compound  symmetry  theory  remark  result
Sc2GeSi2  P4/mbm  r²SCAN+rVV10  doubtful  near-Fermi-level density of states (DOS, window half-width ≈ 0.2 eV) 0.392 states/eV per atom
Ru3Ir  P-6m2  r²SCAN  -  near-Fermi-level density of states (DOS, window half-width ≈ 0.2 eV) 0.738 states/eV per atom; average band velocity magnitude at E_F 6.256 10⁵ m/s; Drude plasma energy ħω_p averaged over directions 8.049 eV; ab-plane unscreened plasma frequency 8.418 eV; c-axis Drude plasma frequency 7.253 eV; ρ_0λ averaged over transport directions 5.312 10⁻¹⁶ Ω m²